First-principles data

NpAl3 (Pm-3m), neutral Np vacancy defect (VNp), 32 atoms per supercell by vdW-DF2 (remark: doubtful: the moment doesn't fit the electron count, so bands are partly filled on this k-mesh) => total magnetic moment per cell 4.237 μ_B, largest on-site spin moment 3.688 μ_B
bismuth indate (BiInO3) (Pnma), (0 0 1) facet, film thickness 5.6 Å by PBEsol => surface energy per unit area 0.56 J/m^2